First-principles data

Q: What does r2SCAN give for AcPt₂In (space group P6₃/mmc, No. 194)?
A: The 58.4 nm reflectivity calculated with time-dependent DFT is 9.4 %, the 30.4 nm reflectivity calculated with time-dependent DFT is 0.93 %, the attenuation length at a wavelength of 58.4 nm from time-dependent DFT is 7.3 nm and the attenuation length at a wavelength of 30.4 nm from time-dependent DFT is 15.4 nm.

Task: estimate the r2SCAN result for MgIrSb (space group F-43m).
Answer: mean atomic volume 20.0 Å3/atom